Simulation summary

vdW-DF-cx run on orthorhombic sodium disulfide (NaS) in Cmce, strained +0.75% in shear between [100] and [010] finished: mean electron effective mass = 0.63 electron masses
DFT (r2SCAN) run on tetragonal HgLiNaTe2 in I-4m2 finished: mean electron effective mass = 0.10 electron masses
DFT (LDA) run on Ga2AlPS3 in Cm (remark: doubtful) finished: mean electron effective mass = 0.20 electron masses
DFT-PBEsol run on monoclinic CdSSe2Te3Zn5 in Pm finished: mean electron effective mass = 0.09 electron masses